Ba4AsTe2I [I4/mmm], in the Ba4SbTe2I lattice; r2SCAN; mean NN distance 3.413 angstrom; average of the 6 shortest interatomic distances from the As site 3.422 angstrom
HfTaS2Se2, freestanding sheet, +4.8% in-plane biaxial strain; r2SCAN+SOC; work function Φ 5.04 eV
CdFe2O4 [Imma]; HSE03; average volume per atom 11.7 A^3/atom
BaTiRuO6 [P-31c]; optPBE-vdW (remark: doubtful: it includes the strain energy of another functional's geometry); E − E(P312 ordering) -0.140 meV/atom
In4Al2N3As3 [P3m1]; PBEsol; average volume per atom 19.5 A^3/atom
Ti6TaAl5 [Cmmm]; PBEsol; calculated band gap Eg 0.00 eV
HfGeO4 [I-4m2]; PBEsol; min. optical phonon freq. at Γ (imag. as negative) 139.8 1/cm; one-third of the trace of the high-frequency dielectric tensor 4.279; mean long-wavelength refractive index 2.068; refractive index difference ne − no 0.012
TiNb3C2P2 [P3m1]; r2SCAN; density of states N(E) averaged over approximately EF ± 0.2 eV 0.269 states/eV per atom
ordered CaSi0.25Ge0.75 [Cm], in the Sr4SiGe3 lattice; BEEF-vdW; density of states N(E) averaged over approximately EF ± 0.2 eV 0.433 states/eV per atom
Rb2Ag2HfTe4 [C2/m]; PBEsol; formation enthalpy -0.69 eV atom⁻¹
MnGeCl4 [C2/m]; r2SCAN-L (remark: doubtful: it includes the strain energy of another functional's geometry); formation enthalpy -1.10 eV atom⁻¹
RbBeSb [P63/mmc]; HSE06; bulk modulus 32 GPa